1. TiTaCoAl3 in Amm2, +2.25% biaxial strain in the (010) plane, other dimensions held: PET-OMat-S (machine-learned potential) energy relative to the unstrained structure 13.14 meV/atom, average in-plane stress (tensile positive) 5.945 GPa
2. GaIn3O8Zn2 in R-3m, (0001) plane strained biaxially by +2.4%, remaining dimensions unchanged: GGA-PBEsol energy relative to the unstrained structure 13.64 meV/atom, average in-plane stress (tensile positive) 7.804 GPa
3. Ga3InO6 in R3, -1.5% [0001] uniaxial strain: GGA-PBEsol energy relative to the unstrained structure 1.977 meV/atom, σ_uniaxial (tensile > 0) -3.547 GPa
4. Cd4O8SiSn in I-4, +1.5% [001] uniaxial strain: GGA-PBEsol energy relative to the unstrained structure 0.264 meV/atom, σ_uniaxial (tensile > 0) 0.649 GPa
5. HfO4Ti in C2/m, biaxially strained by +1% in the (010) plane: GGA-PBE energy relative to the unstrained structure 2.646 meV/atom, average in-plane stress (tensile positive) 3.135 GPa
6. Ga3InSe2Te2 in P3m1, biaxially strained by -1.5% in the (0001) plane: PBE+D3(BJ) energy relative to the unstrained structure 3.390 meV/atom, average in-plane stress (tensile positive) -1.289 GPa
7. MgSe4Zn3 in P3m1, (0001) plane strained biaxially by +4.5%, remaining dimensions unchanged: PET-OMAD-S (machine-learned potential) energy relative to the unstrained structure 35.72 meV/atom, average in-plane stress (tensile positive) 4.947 GPa
8. O6Pb2TiZr in I4mm, biaxially strained by +1% in the (001) plane: PET-OMAD-S (machine-learned potential) energy relative to the unstrained structure 1.811 meV/atom, average in-plane stress (tensile positive) 2.204 GPa